Simulation summary

Calculations on the (110) NiB surface in I4₁/amd, tetragonal (thickness t = 5.2 Å) with DFT (PBEsol) yield a work function φ of 5.40 eV. With vdW-DF3-opt1, we obtain for N-site P (P(N)) in Hf₆N₂O in P-31m, trigonal (site fraction 1/6) an electronic density of states near the Fermi level (within about 0.4 eV) of 0.635 states/eV per atom. Calculations on the (010) Sc₂CoSi₂ surface in C2/m, monoclinic (thickness t = 3.9 Å) with HSE06 hybrid DFT yield a computed bandgap of 0.00 eV. Calculations on a neutral Sc self-interstitial (Scᵢ) in ScHf₂Ga₉ in P4/mmm, tetragonal (48-atom supercell, referenced to the pure elements) with MACE-MPA-0 (machine-learned potential) yield a formation energy E_f of 1.24 eV.